Computed values

InNbTi$_2$ (001) [Cmcm] (film thickness 7.1 Å) was studied in HSE12s (remark: doubtful: it includes the strain energy of another functional's geometry), where its surface energy σ equals 2.05 J m⁻².
W$_5$Ta$_4$Ti (110) [P4/mmm] (film thickness 6.8 Å) was studied in DFT (PBEsol), where its surface energy σ equals 3.09 J m⁻².
Within DFT (PBEsol), Sn$_5$In$_2$ (100) [Immm] (film thickness 8.4 Å) (remark: doubtful: the cell's symmetry or starting geometry may have kept it from a lower structure) is found to have a surface energy σ of 0.45 J m⁻².
The (101) surface of Pt4PdNi5 [P4/mmm] (10.6 Å film) was studied in DFT (PBEsol) (remark: doubtful: the cells may differ in a second way, such as a distortion that only some of them made, so their differences needn't come from the stated change), where its surface energy σ equals 2.33 J m⁻².